Calculated properties

When W substituting for V (site 1 of 2) in TiTaV2O6 in R3 (1 in 8) is calculated with DFT (PBEsol), the density of states within about 0.4 eV of the Fermi level is 0.488 states/eV per atom, the spin polarisation near the Fermi level is 25.65 %, the net spin moment of the cell is 13.47 μB and the largest spin moment on one atom is 1.436 μB.
When Nb on the Sb site in CuSbS in #62 (1 out of 8) is calculated with rMS-RPBEl (remark: doubtful: the moment doesn't fit the electron count, so bands are partly filled on this k-mesh), the net spin moment of the cell is 1.843 μB and the largest spin moment on one atom is 1.254 μB.